DFT results

compound, space group, case, method, remark, result
ordered In0.75Ga0.25P0.25As0.75, Pmm2, -, DFT (LDA), -, enthalpy of formation -0.23 eV per atom
ordered Hf0.5Ti0.5SeTe, Pm, "chlorine incorporated on the tellurium sublattice (next to 1 Hf and 2 Ti), substitution level 1/8", rev-vdW-DF2, -, substitution energy E_sub -1.39 eV
SnCuMn2, Ama2, -, rev-vdW-DF2, doubtful: it includes the strain energy of another functional's geometry, enthalpy of formation 0.14 eV per atom
Ta2O5, Cmmm, "(010) surface, 6.5 Å film", WC, doubtful: it includes the strain energy of another functional's geometry, surface energy σ 0.82 J/m^2
AlSc2N3, -, "(001)-oriented slab, thickness ≈ 13 Å, Ga substituted for the outermost Sc", DFT (PBE), -, ionization energy 4.81 eV
ordered Sn0.5Si0.5STe0.5Se0.5, -, freestanding sheet, DFT (PBE), -, cell length a 3.481 Å; b-axis length 6.639 Å; mean nearest-neighbor separation 2.483 Å; geometric thickness (center to center of the outermost atoms) 3.333 Å; average distance d_avg from Se to the 3 nearest atoms 2.566 Å; average distance d_avg from Te to the 3 nearest atoms 2.916 Å
CaN2, I4/mmm, -, DFT (LDA), doubtful: it includes the strain energy of another functional's geometry, enthalpy of formation -0.90 eV per atom
β-Si3N4, -, "gallium incorporated on the silicon sublattice, substitution level 1/12", mBJ, -, net spin magnetic moment per cell 0.948 Bohr magnetons; highest spin moment of any atom 0.404 Bohr magnetons